Calculated properties

Formula, Symmetry, Case, Method, Result
NiNpS3Tl, "P2_1/m, #11", 237Np Mössbauer spectrum, r2SCAN meta-GGA, isomer shift against NpAl2 (Np) 7 mm/s
Cd2I8Np, "C2/m, #12", 237Np Mössbauer spectrum, r²SCAN+rVV10, isomer shift against NpAl2 (Np) 3 mm/s
KNpCl6, R-3, 237Np Mössbauer spectrum, r²SCAN+rVV10, isomer shift against NpAl2 (Np) -27 mm/s
Ca2KNpO6, "R3, #146", 237Np Mössbauer spectrum, r2SCAN meta-GGA, isomer shift against NpAl2 (Np) -83 mm/s; quadrupole coupling (Np) 18.40 mm/s; field gradient Vzz (Np) 9.40 ×10²¹ V/m²; field gradient's asymmetry (Np) 0.00
Sr2ZnNpS5, Cmc21, 237Np Mössbauer spectrum, r2SCAN meta-GGA, isomer shift against NpAl2 (Np) -3 mm/s
Cs3Np3S8Zr, "R-3m, #166", 237Np Mössbauer spectrum, r²SCAN+rVV10, isomer shift against NpAl2 (Np) 20 mm/s
NiNp, "Fd-3m, #227", 237Np Mössbauer spectrum, r2SCAN meta-GGA, isomer shift against NpAl2 (Np) -8 mm/s; quadrupole coupling (Np) 0.00 mm/s
NpOs2, Fd-3m, 237Np Mössbauer spectrum, r2SCAN meta-GGA, isomer shift against NpAl2 (Np) -12 mm/s; quadrupole coupling (Np) 0.00 mm/s